| Formula | Symmetry | System | Method | Result |
|---|---|---|---|---|
| Zr₂V₃Ir | R-3m, No. 166 | - | r2SCAN | unit-cell parameter a 5.181 Å; lattice parameter c 12.78 Å |
| Ag₃Pd₃Sn₂ | Pmm2, No. 25 | - | r2SCAN | unit-cell parameter a 4.659 Å; unit-cell edge length b 5.894 Å; lattice parameter c 5.009 Å; mass per unit volume 10.63 g/cm³; mean nearest-neighbour distance 2.861 Å; average nearest-neighbor distance around Pd (CN = 12) 2.895 Å |
| orthorhombic Cu₃AsS₄ | - | point defect Te_Cu (site 2 of 2), on 1 of 12 sublattice sites | PBEsol | unit-cell parameter a 7.464 Å; unit-cell edge length b 6.382 Å; lattice parameter c 6.191 Å; average distance from the dopant site to its 4 nearest neighbors 2.715 Å; per-atom volume change ΔV/V_0 4.098 % |
| HgAl₂Po₄ | I-4, No. 82 | - | r2SCAN | unit-cell parameter a 6.402 Å; lattice parameter c 12.25 Å |
| LaCuO₃ | Imma, No. 74 | - | r2SCAN | unit-cell parameter a 5.417 Å; unit-cell edge length b 7.678 Å; lattice parameter c 5.506 Å |
| Hf₂Si (dihafnium silicide) | I4/mcm, No. 140 | point defect Ag_Hf, on 1 of 16 sublattice sites | r2SCAN | unit-cell parameter a 6.531 Å; lattice parameter c 5.191 Å; average distance from the dopant site to its 15 nearest neighbors 3.178 Å; per-atom volume change ΔV/V_0 -0.421 % |
| La3Bi2Te | P-3m1 | - | r2SCAN | unit-cell parameter a 4.676 Å; lattice parameter c 11.43 Å; mass per unit volume 7.385 g/cm³; mean nearest-neighbour distance 3.292 Å; closest atom–atom distance 3.281 Å |
| Ba₂AuCu | Amm2, No. 38 | - | r2SCAN | unit-cell parameter a 4.653 Å; unit-cell edge length b 4.619 Å; lattice parameter c 12.37 Å |
| HfTaN₂ | P-3m1, No. 164 | point defect Ti_Hf, on 1 of 9 sublattice sites | r2SCAN | unit-cell parameter a 2.994 Å; lattice parameter c 5.794 Å; average distance from the dopant site to its 6 nearest neighbors 2.246 Å; per-atom volume change ΔV/V_0 -0.913 % |
| Cr₈Ru₅ | - | film, in (10-11) orientation,, ca. 8 Å thick | PBEsol | unit-cell parameter a 4.605 Å; unit-cell edge length b 17.54 Å; mean nearest-neighbour distance 2.319 Å; thickness between the outermost atoms 6.954 Å |
| ScInGaN₃ | P-3m1, No. 164 | point defect Ti_Sc, on 1 of 8 sublattice sites | r2SCAN | unit-cell parameter a 3.162 Å; lattice parameter c 15.34 Å; average distance from the dopant site to its 6 nearest neighbors 2.178 Å; per-atom volume change ΔV/V_0 -0.502 % |
| TaPt | P4/nmm, No. 129 | - | r2SCAN | unit-cell parameter a 3.344 Å; lattice parameter c 5.976 Å; mass per unit volume 18.69 g/cm³; mean nearest-neighbour distance 2.691 Å; closest atom–atom distance 2.691 Å |
| MgTi₃C | Pm-3m, No. 221 | - | r2SCAN | unit-cell parameter a 4.247 Å |
| LaCu10In | Pmmm | - | r2SCAN | unit-cell parameter a 4.093 Å; unit-cell edge length b 4.969 Å; lattice parameter c 8.640 Å |
| Rb3FeO3 | C2/m | In substituting for Fe, 1 in 4 | HSE06 | unit-cell parameter a 7.458 Å; unit-cell edge length b 11.71 Å; lattice parameter c 6.894 Å; average distance from the dopant site to its 4 nearest neighbors 2.072 Å; per-atom volume change ΔV/V_0 2.593 % |
| MoPt₁₅N₃₂ | R-3, No. 148 | - | r2SCAN | unit-cell parameter a 13.68 Å; lattice parameter c 8.380 Å |
| HfNi₂As₂ | P-3m1, No. 164 | point defect Cu_Ni, on 1 of 12 sublattice sites | r2SCAN | unit-cell parameter a 3.944 Å; lattice parameter c 5.901 Å; average distance from the dopant site to its 4 nearest neighbors 2.364 Å; per-atom volume change ΔV/V_0 0.509 % |
| Ga₃Al₄P₆As | Cm, No. 8 | point defect Pb_Ga (site 1 of 3), on 1 of 9 sublattice sites | r2SCAN | unit-cell parameter a 17.04 Å; unit-cell edge length b 3.915 Å; lattice parameter c 9.592 Å; average distance from the dopant site to its 4 nearest neighbors 2.672 Å; per-atom volume change ΔV/V_0 2.084 % |
| Li₃SrTa₄O₁₂ | Im-3, No. 204 | point defect Zn_Li, on 1 of 6 sublattice sites | r2SCAN | unit-cell parameter a 7.657 Å; average distance from the dopant site to its 4 nearest neighbors 2.059 Å; per-atom volume change ΔV/V_0 0.285 % |
| Ca5Al4 | C2/m | Si substituting for Al (next to 1 Al), 1 in 16 | r2SCAN | unit-cell parameter a 11.07 Å; unit-cell edge length b 4.795 Å; lattice parameter c 10.78 Å; avg. dopant–NN distance 2.540 Å; per-atom volume change ΔV/V_0 -0.969 % |
| Cu₃Ge (tricopper germanide) | Pm-3m, No. 221 | - | r2SCAN | unit-cell parameter a 3.673 Å; mass per unit volume 8.819 g/cm³; mean nearest-neighbour distance 2.598 Å; closest atom–atom distance 2.598 Å |
| Ca₂GaAl₂ | C2/m, No. 12 | point defect Zn_Ga, on 1 of 6 sublattice sites | r2SCAN | unit-cell parameter a 10.96 Å; unit-cell edge length b 4.466 Å; lattice parameter c 11.11 Å; average distance from the dopant site to its 4 nearest neighbors 2.665 Å; per-atom volume change ΔV/V_0 -0.066 % |
| Sc₂PdCu | P4/mmm, No. 123 | - | r2SCAN | unit-cell parameter a 3.264 Å; lattice parameter c 6.543 Å; mass per unit volume 6.191 g/cm³; mean nearest-neighbour distance 2.823 Å; closest atom–atom distance 2.817 Å |
| Pd₃AgSe₆ | R3, No. 146 | - | r2SCAN | unit-cell parameter a 6.554 Å; lattice parameter c 16.96 Å |